Calculated properties

Q: What does RPBE//rev-vdW-DF2 give for the splitting of CH<sub>3</sub>* into CH<sub>2</sub>* and H* on the (0001) face of ruthenium already carrying 6.9 CH<sub>3</sub> per square nanometer (1.02 nm² cell) (remark: not checked against measurements)?
A: The reaction energy for separately adsorbed reactants and products is 0.44 eV.

Task: estimate the LDA on r²SCAN geometries result for the I<sub>2</sub> stacking fault on (0001) in ZnO [#186] (with 2×10²⁰ free holes per cm³) (remark: not checked against measurements).
Answer: fault energy per unit area 51.3 mJ/m²

Task: estimate the PBE0-D3(BJ)//ωB97X-D3(BJ) result for the gas-phase dissociative electron attachment e⁻ + TiF(NMe2) → Ti(NMe2) + F⁻ (remark: not checked against measurements; a ground state's spin is unsure).
Answer: thermodynamic threshold (T = 0 K) 3.15 eV

Task: estimate the rev-vdW-DF2 result for Sn-doped stepped Mo(321) (one dopant atom on the Mo site 0.7 Å below the surface) (remark: this method missed its lab check on pure metals; run without spin, though it may be magnetic).
Answer: Sn-for-Mo substitution energy vs. α-Sn(s) and Mo(s) -1.48 eV and energy of the impurity at this site relative to the same kind of site 4.0 Å deep (negative means more stable here) -2.20 eV

Q: What does LDA give for a 5-layer stack of BN in Ab Bc Ca Bc Ab stacking (sites lettered from the bottom, anions in capitals) (remark: not checked against measurements)?
A: The theoretical band gap is 3.99 eV.

Task: estimate the TASK on r²SCAN+rVV10 geometries result for a short-circuited SrIrO<sub>3</sub>/KNbO<sub>3</sub>/SrIrO<sub>3</sub> (001) capacitor with a tetragonal P4mm film and IrO<sub>2</sub>-terminated electrodes (17 cation planes thick, ending in KO, cubic perovskite SrIrO3 strained to fit the film, abrupt single-domain model) (remark: the same calculation in r2SCAN+rVV10 missed its lab check; sensitive to spin; includes any change in the interface's bonding).
Answer: n-type SBH difference between polarization states (away from minus toward the electrode) 1.00 eV

Q: What does scalar-relativistic r²SCAN give for a pair of neutral Ti and Tl atoms in vacuum (lowest electronic state found, classical scattering by the repulsive part of the potential, Tl striking Ti at rest, by laboratory energy) (remark: not checked against measurements)?
A: The nuclear stopping cross-section S<sub>n</sub>(E) at E = 527 eV is 778 eV Å², the nuclear stopping cross-section S<sub>n</sub>(E) at E = 1581 eV is 1430 eV Å², the nuclear stopping cross-section S<sub>n</sub>(E) at E = 5270 eV is 2610 eV Å² and the nuclear stopping cross-section S<sub>n</sub>(E) at E = 15809 eV is 4190 eV Å².

Task: estimate the r2SCAN result for a Zn atom (neighbours O at 1.87, 1.97 and 2.03 Å; H at 1.63 Å; nearest metal Zn at 2.60 Å; 1.63 Å from the defect) at an O vacancy holding one H (charge -1; as H on metal; the missing O was bonded to 2 In and 2 Zn; nearest metals Zn at 2.0 Å, Zn at 2.1 Å, In at 2.1 Å, In at 2.3 Å and In at 3.7 Å) in amorphous oxide with a metal composition of In:Ga:Zn = 5:1:6 (remark: such values missed their lab check; a learned potential made the glass; metals trap two of the electrons, and in HSE06 such forms are almost never as stable as charge +1; includes a lasting rearrangement of the glass).
Answer: QCC C_Q for Zn-67 -19.5 MHz and η (EFG) 0.67

Q: What does r²SCAN + T-matrix and Boltzmann transport give for Cd on the Al site in α-Al<sub>2</sub>O<sub>3</sub> [#167] (charge -1, no free-carrier scattering, 1e20 defects/cm³, 300 K, relaxation-time approximation) (remark: this method missed its lab check on dopants that give free carriers; the defect's scattering is probably a little low; may not be converged in the phonon mesh)?
A: The frequency below which phonons contribute 50% of κ<sub>L</sub> is 5.3 THz and the MFP below which phonons contribute 50% of the lattice thermal conductivity is 34 nm.

Q: What does r2SCAN give for a Ga atom (bonded to 4 O; to 5 O without the defect; 2.46 Å from the defect) at an O vacancy holding one H (charge +1; as H on metal; the missing O was bonded to 1 In, 1 Ga and 2 Zn; nearest metals Zn at 2.0 Å, Zn at 2.0 Å, In at 2.2 Å, Ga at 2.5 Å and Zn at 3.4 Å) in amorphous oxide with a metal composition of In:Ga:Zn = 1:1:2 (remark: such values missed their lab check; a learned potential made the glass)?
A: The ⁷¹Ga quadrupolar coupling constant C_Q is -17.3 MHz and the η (EFG) is 0.57.

Q: What does a mean-field microkinetic model on r²SCAN+rVV10//rev-vdW-DF2 (worse than guessing on published processes) give for thermal ALD of WSi<sub>2</sub> on Si-terminated tetragonal WSi<sub>2</sub>(112) using WF<sub>6</sub> and then SiH<sub>3</sub>CH<sub>3</sub> (doses: 10 Pa for 2 s then 100 Pa for 10 s, with 5 s purges) (remark: this model missed its lab check; some by-products' volatility is assumed; saturation is unsure, as dense layers rebuild the surface; no growth of WSi2; that may be false, as this functional puts deposition too far uphill; not yet steady)?
A: The net per-cycle Si growth at 200 °C is -0.036 atoms/nm² and the net per-cycle W growth at 200 °C is 0.030 atoms/nm².

Q: What does PBE0-D3(BJ)//ωB97X-D3(BJ) give for dissociative electron capture by gaseous RhH(CO) to form the RhH⁻ anion and neutral CO (remark: not checked against measurements)?
A: The thermodynamic threshold (T = 0 K) is 1.30 eV.

Q: What does HSE06 give for Ti on a lattice site in c-Si (in its lowest form at each charge)?
A: The (0/-) acceptor level above the valence band is 0.94 eV, the dε(0/-1)/dP, referenced to the VBM is 5 meV/GPa and the shift per unit pressure of the (0/-1) trap depth measured from the conduction band edge, E<sub>C</sub> − E<sub>T</sub> is -23 meV/GPa.
In the lab, Si (Fd-3m) shows a defect level above the valence band of 0.26 eV (for Ti, acceptor).

Q: What does PBEsol on HSE06 geometries give for a vacancy of O next to a vacancy of O in hexagonal La2O3 [P-3m1] (charge -2, spin 1, on the O site with 6 La at a mean 2.73 Å and the O site with 4 La at a mean 2.39 Å, about Cs symmetry, nucleus: La with 6 O at 2.34 to 2.73 Å, 6.73 Å from the atom with the most spin, mean of 2 alike) (remark: hardly checked against measurements for such a metal; the orbital term is left out, and may be large; the isotropic part lacks core polarization)?
A: The ¹³⁹La isotropic hyperfine coupling constant is 8.14 MHz and the b(¹³⁹La) (A∥ = a<sub>iso</sub> + 2b) is 0.43 MHz.

Q: What does RPBE//rev-vdW-DF2 give for the C* adlayer on a tetragonal MoSi<sub>2</sub>(110) slab (Mo/Si termination) (1.25 nm² cell) (remark: not checked against measurements)?
A: The integral formation energy per adsorbate at 0.8 nm⁻², CH<sub>4</sub>(g)/H<sub>2</sub>(g) references is 1.77 eV, the integral formation energy per adsorbate at 2.4 nm⁻², CH<sub>4</sub>(g)/H<sub>2</sub>(g) references is 1.86 eV and the integral formation energy per adsorbate at 4.0 nm⁻², CH<sub>4</sub>(g)/H<sub>2</sub>(g) references is 2.17 eV.

Task: estimate the r²SCAN+rVV10 with HSE06 band edges result for Re on the W site in 2H-WS<sub>2</sub> [#194] (with chemical potentials relative to the elements of 0 eV for Re and 0 eV for W) (remark: not checked against measurements).
Answer: defect formation energy at the valence band maximum (q = +1) 0.81 eV and defect formation energy at the valence band maximum (q = -1) 3.39 eV

Task: estimate the rev-vdW-DF2 on r²SCAN+rVV10 geometries result for single Ti atom on free-standing monolayer 1H-WSe<sub>2</sub> with a V_WSe3 vacancy complex (one W and three neighbouring Se, cut from the upper face) (remark: not checked against measurements; assumes that the spin changes freely; leaving the opening costs more).
Answer: energy barrier for penetration through the sheet from above, measured from the landing site 0.12 eV and penetration barrier from below, relative to the landing site 0.00 eV

Q: What does ωB97M-V//ωB97X-D3(BJ) give for the gas-phase dissociative ionization e⁻ + BEtCl2 → BEtCl⁺ + Cl + 2 e⁻ (remark: not checked against measurements)?
A: The thermodynamic threshold (T = 0 K) is 11.74 eV.

Task: estimate the r²SCAN ΔSCF result for a Ti atom (bonded to 5 N at 2.08 to 2.15 Å and 1 O at 2.14 Å; bonded to the added O; 2.1 Å into the electrode from the electrode's outer plane against the amorphous SiO2) at O on N's site (4.2 Å into the electrode from the electrode's outer plane against the amorphous HfO2) in a stack of a-HfO<sub>2</sub>/a-SiO<sub>2</sub> capacitor with TiN(001) top and bottom electrodes and an extra 1.7 O atoms per nm² (remark: atoms' shifts narrowly missed their lab check; one small model of the interface).
Answer: BE(Ti 2p3/2) from the Fermi level after calibration against a single measured line 455.01 eV and Ti 2p binding energy shift with respect to the average peak position within the electrode without the defect -0.12 eV

Q: What does rev-vdW-DF2 give for scission of surface-bound CFCO into surface-bound CF and CO on Rh(211) (remark: this method missed its lab check)?
A: The E<sub>a</sub> from the adsorbed reactant is 0.74 eV.

Q: What does r²SCAN+rVV10 give for a surface Al atom (bonded to 6 Ni and 3 Al, and to F and C of the adsorbate; 0.1 Å above the adsorbate-free surface's top heavy atom) beside reacted hexafluorobutadiene (split into 2 × F (on Al) and C4F4 (on Al and Ni)) on bare NiAl(110) (coverage 1.08 per nm²) (remark: other products may be lower)?
A: The length of the shortest aluminum–nickel bond is 2.47 Å, the longest Al-Ni bond distance is 2.67 Å, the min. Al-Al bond distance is 2.79 Å, the maximum Al–Al bond length is 2.99 Å, the Al–F(ads) bond length is 1.93 Å and the Al–C(ads) bond length is 2.22 Å.

Q: What does HSE06 on r²SCAN+rVV10 geometries give for tetragonal (P42/nmc) Hf0.5Zr0.5O2 with Al on 6.25% of the cation sites and compensating vacancies on 1.56% of the O sites (clamped to the polar phase's (001) plane at -2% biaxial strain, in its own lowest orientation, one quasi-random Hf15Zr15Al2O63 cell) (remark: not checked against measurements)?
A: The theoretical band gap (counting any defect levels) is 5.73 eV.

Task: estimate the HSE06 + Boltzmann transport with a constant mean free path result for L12 Al<sub>3</sub>Sc (r2SCAN structure) (remark: not checked against measurements).
Answer: transverse ordinary magnetoresistance Δρ/ρ<sub>0</sub> (three-axis mean, B × mean free path = 100 T·nm) 0.44 %, transverse ordinary magnetoresistance Δρ/ρ<sub>0</sub> (three-axis mean, B × mean free path = 1000 T·nm) 18 %, longitudinal orbital MR (three-axis average, field × mean free path = 100 T nm) 0.29 % and longitudinal orbital MR (three-axis average, field × mean free path = 1000 T nm) 11 %

Q: What does r2SCAN give for Cu interstitial in a-SnO<sub>2</sub> (charge +2, mean over cells) (remark: not checked against measurements; a learned potential made the glass)?
A: The effective migration barrier over 10 Å, measured from the lowest site is 2.60 eV.